PET-MAD-S 1.6 (machine-learned potential) predicts that ordered Ga1.5Al0.5O3 [Cm] (+1% [010] uniaxial strain) has an energy relative to the unstrained cell of 0.827 meV/atom and a uniaxial stress, positive in tension of 2.679 GPa.
MACE-MPA-0 (machine-learned potential) gives Pb5Zr3Ti2O15 [R3m] (-2.4% biaxial strain in the (0001) plane) an energy relative to the unstrained cell of 13.76 meV/atom and a mean in-plane stress, positive in tension of -6.507 GPa.
PBE predicts that SnZnO3 [P2/c] (under biaxial strain of -2% in the (001) plane) has an energy relative to the unstrained cell of 7.344 meV/atom and a mean in-plane stress, positive in tension of -5.139 GPa.
PET-OMat-S (machine-learned potential) predicts that PbSiGe6 [Amm2] (-1.6% uniaxial strain along [010]) has an energy relative to the unstrained cell of 1.731 meV/atom and a uniaxial stress, positive in tension of -1.371 GPa.
PET-OMAD-S (machine-learned potential) gives Pd (under biaxial strain of -2% in the (110) plane) an energy relative to the unstrained cell of 8.476 meV/atom and a mean in-plane stress, positive in tension of -4.642 GPa.
MACE-MPA-0+D3(BJ) (machine-learned potential) predicts that CaZnO2 [P-4m2] (-0.75% biaxial strain in the (001) plane) has an energy relative to the unstrained cell of 0.470 meV/atom and a mean in-plane stress, positive in tension of -0.792 GPa.
PBE gives Al2ScN3 [P3m1] (under biaxial strain of +2% in the (0001) plane) an energy relative to the unstrained cell of 10.45 meV/atom and a mean in-plane stress, positive in tension of 6.745 GPa.
SevenNet-l3i5 (machine-learned potential) gives WNi [P4/mmm] (sheared by +1.2% between the [100] and [001] axes) an energy relative to the unstrained cell of 0.893 meV/atom and a shear stress of 1.802 GPa.
r2SCAN gives a two-dimensional crystal of HfSSe (in-plane εxx = εyy = +0.5%) an energy relative to the unstrained cell of 0.518 meV/atom and a mean in-plane stress, positive in tension of 0.482 N/m.
PET-OMAD-S (machine-learned potential) gives ordered W0.25Mo0.75N [P2/m] (under biaxial strain of -1.2% in the (010) plane) an energy relative to the unstrained cell of 4.988 meV/atom and a mean in-plane stress, positive in tension of -6.973 GPa.
rev-vdW-DF2 predicts that cooperite (PtS) (under biaxial strain of -1.5% in the (100) plane) has an energy relative to the unstrained cell of 8.051 meV/atom and a mean in-plane stress, positive in tension of -4.744 GPa.
PBE gives Al2CTe [R3m] (-3% [1-100] uniaxial strain) an energy relative to the unstrained cell of 8.607 meV/atom and a uniaxial stress, positive in tension of -4.346 GPa.
PBEsol gives a two-dimensional crystal of CdPSe3 (in-plane εxx = εyy = +1%) an energy relative to the unstrained cell of 1.343 meV/atom and a mean in-plane stress, positive in tension of 0.661 N/m.
EAM (force field) predicts that TaWCo6 [P-6m2] (-1.2% uniaxial strain along [11-20]) has an energy relative to the unstrained cell of -2.154 meV/atom and a uniaxial stress, positive in tension of 3.358 GPa.
PBE predicts that ordered Zr0.5Ti0.5O2 [Cmmm] (sheared by +4.5% between the [100] and [010] axes) has an energy relative to the unstrained cell of 2.988 meV/atom and a shear stress of 1.797 GPa.
PET-OMat-S (machine-learned potential) gives Ti3SrBa2O9 [P4mm] (under biaxial strain of -0.8% in the (001) plane) an energy relative to the unstrained cell of 1.167 meV/atom and a mean in-plane stress, positive in tension of -1.730 GPa.
PBEsol gives ordered HfSn0.5Si0.25Ge0.25O4 [P-4m2] (-3% [100] uniaxial strain) (remark: doubtful: the cells may differ in a second way, such as a distortion that only some of them made, so their differences needn't come from the stated change) an energy relative to the unstrained cell of 6.891 meV/atom and a uniaxial stress, positive in tension of -7.399 GPa.
r2SCAN+D3(BJ) predicts that Se [P3_121] ((0001) plane strained biaxially by -2.25%, remaining dimensions unchanged) (remark: doubtful: it relaxed to a cell whose proportions differ from the given one's by over 8%) has an energy relative to the unstrained cell of 3.288 meV/atom and a mean in-plane stress, positive in tension of -0.779 GPa.
MACE-MPA-0 (machine-learned potential) gives Zn3SSeTe [P3m1] (under biaxial strain of -1.5% in the (0001) plane) an energy relative to the unstrained cell of 3.600 meV/atom and a mean in-plane stress, positive in tension of -1.602 GPa.
PET-MAD-S 1.6 (machine-learned potential) gives ordered Si1.5Ge0.5C [Cm] ((001) plane strained biaxially by +1.5%, remaining dimensions unchanged) an energy relative to the unstrained cell of 6.282 meV/atom and a mean in-plane stress, positive in tension of 4.847 GPa.
PBE gives Mg2PBr [R3m] (under biaxial strain of -1% in the (11-20) plane) an energy relative to the unstrained cell of 0.660 meV/atom and a mean in-plane stress, positive in tension of -0.360 GPa.
MACE-MPA-0+D3(BJ) (machine-learned potential) predicts that ordered Ba0.5Sr0.5TiO3 [P4/mmm] (under biaxial strain of -1.5% in the (110) plane) has an energy relative to the unstrained cell of 6.798 meV/atom and a mean in-plane stress, positive in tension of -5.988 GPa.
PBE predicts that pyrochlore Nb2Hg2O7 (under biaxial strain of +1% in the (001) plane) (remark: doubtful: it includes the strain energy of another functional's geometry) has an energy relative to the unstrained cell of -3.428 meV/atom.
rigid-ion Morse (force field) predicts that rutile SnO2 (under biaxial strain of +1% in the (001) plane) has an energy relative to the unstrained cell of 2.984 meV/atom and a mean in-plane stress, positive in tension of 3.942 GPa.